First-principles data

With optB88-vdW//rev-vdW-DF2, we obtain for TiHF on N/Ti-terminated TiN(100) (remark: the same calculation in rev-vdW-DF2 missed its lab check) a formation energy referenced to solid titanium and HF gas of -1.82 eV.
With RPBE//rev-vdW-DF2, we obtain for TiI2 adspecies on the Si termination of C54 TiSi2(111) (remark: the same calculation in rev-vdW-DF2 missed its lab check) a ΔEf (vs. Ti(s), HI(g), H2(g)) of -3.11 eV.
Calculations on CH3CH(CH)CH3 adsorbed on Al/Co-terminated CoAl(110) with r²SCAN+rVV10//rev-vdW-DF2 (remark: the same calculation in rev-vdW-DF2 missed its lab check; some starts fell apart, so it may be short-lived; the slab's lower magnetic state isn't used) yield a formation energy w.r.t. CH4(g) + H2(g) of 2.37 eV.
Calculations on a single O2 molecule in an interstitial position in low-density (5.53 g/cm³) amorphous InGaZnO4 (at a site beside a void where it rests at charge 0 as a triplet O2 molecule, with O bonded to no metal, and O bonded to no metal, Fermi level at the conduction band minimum, against O2 gas) with HSE06 (relaxed in HSE06) (remark: a learned potential made the glass; not checked against measurements, and a related check on crystals missed; without dispersion; one site in one model) yield a charged-state formation energy (q = 0) of 0.09 eV, a charged-state formation energy (q = -1) of 0.19 eV and a charged-state formation energy (q = -2) of -0.18 eV.
With r²SCAN+rVV10//rev-vdW-DF2, we obtain for RuO(CH2CHCH2)/Ru(0001) (remark: the same calculation in rev-vdW-DF2 missed its lab check) an E_f (vs. Ru(s), CH4(g), H2O(g), H2(g)) of 2.78 eV.
Calculations on F interstitial in amorphous In-Ga-Zn-O (In:Ga:Zn = 3:1:1) (at a site where it rests at charge -1 as a fluoride ion, with F bonded to In at 2.23 Å, In at 2.34 Å, In at 2.53 Å, Fermi level at the conduction band minimum, against ½F2) with DD-PBE0 (remark: a learned potential made the glass; not checked against measurements; one site in one model) yield a charged-state formation energy (q = -1) of -3.26 eV.
With HSE06 (relaxed in HSE06), we obtain for an interstitial N2 molecule in amorphous In-Ga-Zn oxide (In:Ga:Zn = 5:1:6) (at a site beside a void where it rests at charge 0 as an N2 molecule, with N bonded to no metal, and N bonded to Zn at 2.32 Å, Fermi level at the conduction band minimum, against N2 gas) (remark: a learned potential made the glass; not checked against measurements; without dispersion; one site in one model) a charged-state formation energy (q = 0) of 1.59 eV.
Calculations on PH adsorbed on Rh(211) with RPBE//rev-vdW-DF2 (remark: the same calculation in rev-vdW-DF2 missed its lab check) yield a formation energy w.r.t. PH3(g) + H2(g) of -2.32 eV.
With RPBE//rev-vdW-DF2, we obtain for atomic Al adsorbed on Al/Ni-terminated NiAl(110) (remark: the same calculation in rev-vdW-DF2 missed its lab check) a ΔEf (reference: Al(s)) of 0.33 eV.
Calculations on two H sitting in one O vacancy of amorphous In-Ga-Zn oxide having In:Ga:Zn = 4:2:3 (mean over sites, Fermi level at the conduction band minimum, against ½O2 and ½H2) with HSE06 (relaxed in HSE06) (remark: a learned potential made the glass; not checked against measurements) yield a charged-state formation energy (q = +2) of 2.28 eV and a charged-state formation energy (q = 0) of 3.81 eV.
With hybrid DFT (HSE06), we obtain for an O vacancy in the interfacial region of orthorhombic Hf0.5Zr0.5O2(100) on amorphous SiO2 (4.4 Å into the amorphous SiO2 from interface 1, at a site bonded to 2 Si, Fermi level at the VBM of orthorhombic Hf0.5Zr0.5O2, against O2 molecules) (remark: one site in one model; not checked against measurements) a ΔHf (q = +1) of 1.64 eV and a ΔHf (q = 0) of 5.80 eV.
Calculations on adsorbed NH2 on Mo(110) with preadsorbed (CH3)3CN at 1.7 per nm² (1.75 nm² cell) with r²SCAN+rVV10//rev-vdW-DF2 (remark: the same calculation in rev-vdW-DF2 missed its lab check on clean surfaces) yield a formation energy w.r.t. NH3(g) + H2(g) of -1.32 eV.
Calculations on adsorbed SiCl on the Si-terminated (011) facet of PtSi (axes chosen so that b < a < c) with r²SCAN+rVV10//rev-vdW-DF2 (remark: the same calculation in rev-vdW-DF2 missed its lab check; some starts fell apart, so it may be short-lived) yield a formation energy referenced to gas-phase SiH4, HCl and H2 of -1.21 eV.
With r²SCAN+rVV10//rev-vdW-DF2, we obtain for CoCl adsorbed on the (100) face of CoSi terminated by both cobalt and silicon and already bearing 15.4 silicon adatoms per square nanometer (1.17 nm² cell) (remark: the same calculation in rev-vdW-DF2 missed its lab check on clean surfaces; the slab's lower magnetic state isn't used) a ΔEf (vs. Co(s), HCl(g), H2(g)) of -1.24 eV.
Calculations on CH adsorbed on the Si-terminated CoSi2(111) surface precovered with 16.1 Si atoms/nm² (1.12 nm² cell) with rev-vdW-DF2 (remark: this method missed its lab check on clean surfaces) yield a formation energy w.r.t. CH4(g) + H2(g) of 2.38 eV and an adsorption energy relative to that on the clean surface (positive = destabilized) of 0.49 eV.
With rev-vdW-DF2, we obtain for hydrogen adatom on the (211) surface of iridium (remark: this method missed its lab check) a ΔEf (vs. H2(g)) of -0.77 eV.
With DFT (r2SCAN), we obtain for hydrogen interstitial near the heterointerface of an amorphous Al2O3 film on amorphous In3GaZn2O8 (3.2 Å into the amorphous Al2O3 from interface 1, bonded to 1 O at charge +1, bonded to 2 Al + 1 Zn at charge -1, Fermi level at the VBM of amorphous In3GaZn2O8, against H2 molecules) (remark: one site in one model; its depth differs with its charge; not checked against measurements) a ΔHf (q = -1) of 3.96 eV.
Calculations on interstitial O in amorphous In-Ga-Zn oxide (In:Ga:Zn = 3:1:2) (at a site where it rests at charge 0 as a peroxide ion, with O bonded to Ga at 1.86 Å, In at 2.27 Å, and O bonded to Zn at 2.02 Å, In at 2.32 Å, Fermi level at the conduction band minimum, against ½O2) with hybrid DFT (HSE06) (remark: a learned potential made the glass; not checked against measurements, and a related check on crystals missed; one site in one model) yield a charged-state formation energy (q = 0) of 0.72 eV and a charged-state formation energy (q = -2) of -0.26 eV.
With hybrid DFT (HSE06), we obtain for O_i in a-In-Ga-O (In:Ga = 2:1) (at a site where it rests at charge 0 as a peroxide ion, with O bonded to Ga at 2.07 Å, In at 2.31 Å, In at 2.55 Å, and O bonded to In at 2.14 Å, In at 2.19 Å, Fermi level at the conduction band minimum, against ½O2) (remark: a learned potential made the glass; not checked against measurements, and a related check on crystals missed; one site in one model) a charged-state formation energy (q = 0) of 0.91 eV and a charged-state formation energy (q = -2) of -0.44 eV.
Calculations on a vacant Si site near the SiO2/4H-SiC interface, SiO2 on both polar faces (3.8 Å into the 4H-SiC from interface 2, the C face, (000-1), of 4H-SiC against SiO2, at a site bonded to 4 C, Fermi level at the VBM of 4H-SiC, against Si) with DFT (r2SCAN) (remark: one site in one model; the defect moves or rebonds away from this site; not checked against measurements) yield a ΔHf (q = +2) of 4.78 eV, a ΔHf (q = +1) of 5.63 eV and a ΔHf (q = 0) of 7.21 eV.
Calculations on surface-bound Al(C2H5)2 on aluminum-terminated Al3Ta(110) with RPBE//rev-vdW-DF2 (remark: the same calculation in rev-vdW-DF2 missed its lab check) yield a ΔEf (vs. Al(s), CH4(g), H2(g)) of 3.19 eV.
With optB88-vdW//rev-vdW-DF2, we obtain for CH3CHOH/Cu(111) (remark: the same calculation in rev-vdW-DF2 missed its lab check) a formation energy referenced to gas-phase CH4, H2O and H2 of 2.23 eV.
With r²SCAN+rVV10//rev-vdW-DF2, we obtain for surface-bound SiIN(CH3)2 on silicon-terminated TaSi2(10-12) (remark: the same calculation in rev-vdW-DF2 missed its lab check) a formation energy relative to CH4(g), NH3(g), SiH4(g), HI(g) and H2(g) of -0.69 eV.
Calculations on interstitial H near the interface of SiO2 on Si(110) (3.4 Å into the Si from interface 2, bonded to 2 Si at charge +1, bonded to 1 Si at charge -1, Fermi level at the VBM of Si, against H2 molecules) with HISS (remark: one site in one model; not checked against measurements) yield a ΔHf (q = 0) of 1.64 eV.
Calculations on SiClI adsorbed on Si-terminated tetragonal MoSi2(112) with rev-vdW-DF2 (remark: this method missed its lab check) yield a formation energy with HCl(g), SiH4(g), HI(g) and H2(g) as reference species of -2.41 eV.
With DFT (r2SCAN), we obtain for self-trapped holes (a peroxide at charge +2) in amorphous In2O3 (on atoms within a few Å of an O site at the top of the valence band, originally bonded to In at 2.06 Å, In at 2.15 Å, In at 2.17 Å, Fermi level at the conduction band minimum, against the perfect film) (remark: a learned potential made the glass; not checked against measurements, and a related check on crystals missed; a single hole may be bound too weakly; one site in one model) a charged-state formation energy (q = +1) of 0.93 eV.
With RPBE//rev-vdW-DF2, we obtain for CH3NCH* on the Si-terminated RhSi(011) surface (MnP structure type, axes b < a < c) (remark: the same calculation in rev-vdW-DF2 missed its lab check) a formation energy referenced to gas-phase CH4, NH3 and H2 of 2.84 eV.
With HISS, we obtain for an O vacancy near the interface of SiO2 on Si0.5Ge0.5(001) strained to Si (2.7 Å into the amorphous SiO2 from interface 1, at a site bonded to 2 Si, Fermi level at the VBM of Si0.5Ge0.5, against O2 molecules) (remark: one site in one model; not converged with the cell's size; not checked against measurements) a ΔHf (q = +2) of 9.85 eV.
With hybrid DFT (HSE06), we obtain for F occupying the oxygen site in amorphous 4:1:1 In-Ga-Zn oxide (at an O site originally bonded to Ga at 1.98 Å, In at 2.11 Å, In at 2.23 Å, In at 2.43 Å, Fermi level at the conduction band minimum, against ½F2 and ½O2) (remark: a learned potential made the glass; not checked against measurements; one site in one model) a charged-state formation energy (q = +1) of -1.29 eV.
Calculations on CHCCHCHC/ε-TaN(10-11) (N-terminated surface) with rev-vdW-DF2 (remark: this method missed its lab check) yield a formation energy w.r.t. CH4(g) + H2(g) of 4.80 eV.
Calculations on COH on (010)-oriented ScSi with a mixed Sc/Si terminating layer (crystal axes chosen so that c < a < b) with RPBE//rev-vdW-DF2 (remark: the same calculation in rev-vdW-DF2 missed its lab check; the program warned about an electronic state; some starts fell apart, so it may be short-lived) yield a formation energy referenced to gas-phase CH4, H2O and H2 of 2.80 eV.
With DD-PBE0, we obtain for F_i in a-In-Ga-O (In:Ga = 3:1) (at a site where it rests at charge -1 as a fluoride ion, with F bonded to In at 2.20 Å, In at 2.24 Å, Fermi level at the conduction band minimum, against ½F2) (remark: a learned potential made the glass; not checked against measurements; one site in one model) a charged-state formation energy (q = -1) of -3.28 eV.